First-principles data

* adsorbed H2O2 on Si(111):CH3 with every surface Si site bearing one CH3, coverage 0.87 per nm², reacted: split into OH2 (unbound) and O (on Si), 1 O-O and 1 O-H bonds opened and 1 O-H bond formed: RPBE-D3//r2SCAN+rVV10 (remark: not checked against measurements; other products may be lower) ΔE_ads, reactive, from the gas phase (exothermic < 0) -3.83 eV
* MeCHO adsorbed on amorphous SiO2 with 4.1 Si-CH3 per nm², coverage 0.69 per nm², reacted: C3H7O (with CH3 from the surface, on Si): ωB97M-V//r2SCAN+rVV10 (remark: not checked against measurements; one small patch, and a learned potential made the glass; other products may be lower) ΔE_ads, reactive, from the gas phase (exothermic < 0) -1.97 eV